First-principles data

* polar orthorhombic (Pca21) HfO2 with Gd on 6.25% of the cation sites and compensating vacancies on 1.56% of the O sites, clamped to the polar phase's (001) plane at 0% biaxial strain, in its own lowest orientation, one quasi-random Hf30Gd2O63 cell: r2SCAN+rVV10 (remark: not checked against measurements) pseudocubic lattice parameter, shortest axis 5.036 Å, intermediate axis length of the pseudocubic unit cell 5.077 Å, maximum pseudocubic lattice parameter 5.251 Å
* Ti-doped antipolar orthorhombic Pbca HfO2 with 12.5% of the cation sites occupied by Ti, clamped to the polar phase's (111) plane at +2% biaxial strain, in its own lowest orientation, one quasi-random Hf28Ti4O64 cell: LDA (remark: not checked against measurements) pseudocubic lattice parameter, shortest axis 4.959 Å, intermediate axis length of the pseudocubic unit cell 5.007 Å, maximum pseudocubic lattice parameter 5.191 Å